Computed values

compound	symmetry	case	functional	result
half-Heusler titanium cobalt antimonide	-	neutral Ti on the Sb site, 24-atom supercell	r2SCAN meta-GGA	average outward displacement of the defect's nearest neighbors -0.098 Å; largest displacement of a host atom 0.098 Å
ordered Al0.5Ga0.5N	R-3m	-	DFT-LDA	calculated width of the largest electronic gap close to EF 2.127 eV; calculated gap between the highest occupied and lowest unoccupied levels 2.127 eV